First-principles data

DFT (PBEsol) run on NaAgO2 (C2/c) (remark: without LO-TO splitting) finished: highest optical phonon frequency at Γ = 582 1/cm
PBEsol on HSE06 bands + spin-orbit coupling run on InGaSSe (Cm), -2.25% biaxial strain in the (001) plane finished: 300 K electron mobility averaged over x, y and z = 95.91 cm2/V·s, mean electron mobility in the plane of strain at 300 K = 105.6 cm2/V·s, μe,⊥(300 K) along the strain-plane normal = 76.49 cm2/V·s, μp at 300 K (isotropic average) = 58.68 cm2/V·s, μp (∥ strained plane, avg., 300 K) = 76.20 cm2/V·s, hole mobility μh normal to the plane of strain at 300 K = 23.63 cm2/V·s
hybrid DFT (HSE06) run on tetragonal BaSrLi (I4mm) (remark: doubtful) finished: average vF = 3.485 10⁵ m/s
PBEsol+D3(BJ) run on tetragonal CaZn2SSe2 (I-4m2) finished: V/N = 24 Å3/atom
HSE12 run on tetragonal Pt2Sn (I4/mmm) finished: computed Eg = 0.0 eV
LAK run on tetragonal RhNi4Al5 (P4/mmm) finished: formation energy = -0.7 eV/atom
DFT (r2SCAN) run on hexagonal LaHfAu2Ga2 (P-6m2) finished: density of states within about 0.2 eV of the Fermi energy = 0.671 states/eV per atom, unscreened plasma energy averaged over polarisation directions = 3.619 eV, in-plane Drude plasma frequency = 3.628 eV, ħω_p,c = 3.602 eV, mean ρ0 × λ over crystal directions = 16.84 10⁻¹⁶ Ω m², ρ0λ within the basal plane = 19.30 10⁻¹⁶ Ω m²
DFT (PBEsol) run on triclinic CaMgTl2BrCl5 (P1) finished: aggregate shear-wave velocity VS = 1.524 km s⁻¹, θD^el = 170.7 K
TM run on Sr2PdAg (P4/mmm) finished: density of states within about 0.2 eV of the Fermi energy = 0.498 states/eV per atom, average vF = 5.656 10⁵ m/s
CAM-B3LYP run on θ-Al2O3, +1% biaxial strain in the (001) plane finished: computed Eg = 9.9 eV; vs measured: unstrained Al2O3 (θ, C2/m): band gap = 7.4 eV
vdW-DF-cx run on tetragonal W5GeSi4 (P4/mmm) (remark: doubtful: it includes the strain energy of another functional's geometry) finished: formation energy = 0.1 eV/atom
r2SCAN+D3(BJ) run on rhombohedral Sr3Bi2Se6 (R-3m) finished: electron band mass = 0.29 mₑ
DFT (r2SCAN) run on orthorhombic GeSi5C2 (Pmm2), +3.6% uniaxial strain along [100] finished: distance from Si to its farthest first-shell neighbor = 2.296 angstrom, mean transverse normal strain = -0.788 %
DFT (r2SCAN) run on tetragonal TaAlW6 (P4/mmm) finished: electron-phonon resistivity at 300 K = 29 uOhm cm
r2SCAN+D4 run on InSe (I4/mmm) finished: V/N = 25 Å3/atom
optPBE-vdW run on CaPtZn2 (P4/mmm) finished: C33 = 91.41 GPa, C44 = 22.34 GPa, unscreened plasma energy averaged over polarisation directions = 6.371 eV, in-plane Drude plasma frequency = 6.365 eV, ħω_p,c = 6.381 eV, mean ρ0 × λ over crystal directions = 10.95 10⁻¹⁶ Ω m²
DFT (PBEsol) run on monoclinic AlGa2P2Sb (Cm), -2% biaxial strain in the (100) plane finished: strain energy per atom = 8.930 meV per atom, ⟨σ∥⟩ (tension positive) = -3.179 GPa
hybrid DFT (HSE06) run on triclinic AuInTe2 (P1), +1.6% biaxial strain in the (001) plane, other dimensions held finished: computed Eg = 1.6 eV
DFT (PBEsol) run on tetragonal SrAg5Ga (I-4m2) finished: bulk modulus B0 = 80 GPa
SevenNet-l3i5 (machine-learned potential) run on orthorhombic AlRuGa (Pmmm) finished: wavenumber of the lowest-lying optical phonon at the Brillouin zone centre (negative if imaginary) = 112.1 1/cm
HSE03 run on monoclinic AuIn2 (C2/c) finished: density of states within about 0.2 eV of the Fermi energy = 0.323 states/eV per atom
vdW-DF run on tetragonal TaNi (P4/nmm), +1.5% biaxial strain in the (001) plane (remark: without LO-TO splitting) finished: highest optical phonon frequency at Γ = 219 1/cm
r2SCAN+rVV10 run on tetragonal CaZnAsF (P4/nmm) (remark: doubtful) finished: hole effective mass (harmonic mean over directions) = 0.385 mₑ
DFT (PBEsol) run on orthorhombic InAlBAs3 (Pmn2_1) finished: polycrystalline shear modulus in the Voigt-Reuss-Hill approximation = 44.01 GPa, Hill Young's modulus EH = 110.8 GPa, Poisson's ratio νH in the Hill approximation = 0.259, Vickers hardness predicted by an empirical model = 6.646 GPa, longitudinal wave speed cL in a polycrystal = 5.200 km s⁻¹